With a photodiode's simulation (drift-diffusion, with HSE06's gap and AMSET on r2SCAN's bands), we obtain for Zr2GaSbO8 [Immm] (wavelength: 193, thickness: 1200, diameter: 40, bias: 3, gap: HSE06, bands: semilocal) a photodiode 3 dB bandwidth of 11.88 GHz, a QE at 193 nm of 100 %, an efficiency-bandwidth product of 11.88 GHz and a photocurrent density at saturation of 2383.6 A/cm². Calculations on the (01-12) Ti3ON surface [R-3] with r2SCAN yield a surface formation energy of 2.1 J/m^2. Calculations on NH4MgF3 [P-4m2] with rev-vdW-DF2 yield a D_calc of 2.41 g/cm3 and an energy above the convex hull of competing phases of 1 meV/atom. Calculations on AgNaF4 [I4/mcm] with r2SCAN yield a formation enthalpy of -1.9 eV atom⁻¹. With r2SCAN, we obtain for SnInAu2Li4 [P-4m2] a lowest of the three principal plasma energies of 5.67 eV, an intermediate-to-maximum principal plasma frequency ratio of 1, a solar absorptivity of a planar surface of 24 %, a visible light transmittance of a film 10 nm thick of 70 %, a plasmonic FOM (−Re ε/Im ε) at 633 nm of 3.57 and a reflectance at 633 nm of 86 %. With an optimally tuned hybrid (PBE-based), we obtain for wurtzite zinc telluride [P6_3mc] an optimally tuned αSR of 32.2 % and a mean-square spread of the Wannier orbital chosen for optimal tuning of 3.54 Å². With r2SCAN+rVV10, we obtain for BaMgHgSb2 [Pnma] (temperature: 300) a r2SCAN Boltzmann-transport lattice thermal conductivity κl along the best-conducting direction at 300 K of 0.67 W m⁻¹ K⁻¹, a κL (avg., isotopically pure, 300 K, r2SCAN-BTE) of 0.45 W m⁻¹ K⁻¹, a r2SCAN BTE 4ph share of heat-carrying phonon scattering at T = 300 K of 19.9 %, a thermal-conductivity-weighted median phonon mean free path at 300 K from r2SCAN BTE calculations of 6.7 nm, a κ_lat along the a axis at 300 K from the phonon Boltzmann equation in r2SCAN of 0.29 W m⁻¹ K⁻¹ and a component of the lattice thermal conductivity tensor along b at 300 K (DFT-r2SCAN, BTE) of 0.67 W m⁻¹ K⁻¹. With r2SCAN+rVV10, we obtain for ordered CdSb0.5As0.5 [P2_1/c] an average volume per atom of 26 A^3/atom. With r2SCAN+rVV10, we obtain for CdHg6As4Br6 [Pa-3] an electron density-of-states effective mass of 5.10 m_0, a m*_DOS,h of 5.77 m_0, a minimum interband spacing to the next-higher band over near-edge electron states of 0.00 eV, a smallest principal value of the conduction-band effective mass tensor of 1.66 m_0, an effective electron mass mn* in the direction of largest mass of 1.66 m_0 and an abs(Ec↑ − Ec↓) of 0.00 eV. Calculations on hexagonal GaTe [P63/mmc] (carriers: electrons) with a thermal average over PBEsol's bands (fitted to HSE06's, with spin-orbit coupling) yield a m*_cond (electrons, HSE06 bands) of 0.280 m_0. Calculations on GaCd2Mg4Li [I4/mcm] with r2SCAN, for the best-conducting or the mean polarisation yield a first plasmon energy Ep (best-conducting or mean polarisation) of 11.65 eV. Calculations on stannite ZnCu2SiTe4 (temperature: 300) with r2SCAN yield a c-axis phonon thermal conductivity κph at T = 300 K (Boltzmann transport equation, r²SCAN meta-GGA) of 7.22 W m⁻¹ K⁻¹. With r2SCAN+rVV10, we obtain for Sn3Co3FeThSb9 [R3] a formation enthalpy of -0.2 eV atom⁻¹. With r2SCAN, we obtain for Mg11Ba6F34 [P-1] a formation enthalpy of -4.0 eV atom⁻¹. With r2SCAN, we obtain for Nb2Hf4O13 [Ima2] a magnetic moment per atom of 0.0 μ_B/atom. Calculations on ReCoB [Pnma] with r2SCAN yield a formation enthalpy of -0.2 eV atom⁻¹. Calculations on NbCaN2 [R-3m] with r2SCAN yield a compression modulus of 206 GPa. Calculations on the (211) surface of Cs4Cd2GeSiTe8 [P-42m] with r2SCAN+rVV10 yield a surface formation energy of 0.3 J/m^2. With r2SCAN+U+rVV10, we obtain for TaFeCa2O6 [R3] a maximum longitudinal piezoelectric constant e33 of 4.93 C/m², a d33,max of 31.2 pC/N, a largest shear component of the piezoelectric tensor dij of 28.3 pC/N, a hydrostatic piezoelectric coefficient dh of 17.8 pC/N, a lowest principal piezoelectric d coefficient (E ∥ polar axis) of -6.7 pC/N and a largest thin-film transverse piezoelectric coefficient e31,f of 2.45 C/m². Calculations on InPtSe3 [P-3m1] with rev-vdW-DF2 yield a theoretical VBM–CBM gap of 0.0 eV. Calculations on the (101) surface of AgOCN [P21/m] with r2SCAN+rVV10 yield a surface formation energy of 0.4 J/m^2. Calculations on Ag2Pd2Li [P6_3/mmc] (spin-orbit: if heavy) with r2SCAN yield a ρ(300 K) for 8 nm × 8 nm wire (r2SCAN, SOC-corrected where applicable) of 8.3 μΩ·cm. With r2SCAN, we obtain for CuMgP7 [P2_13] an average volume per atom of 20 A^3/atom. With r2SCANh, we obtain for aluminum orthoniobate [I4_1md] an average volume per atom of 10 A^3/atom.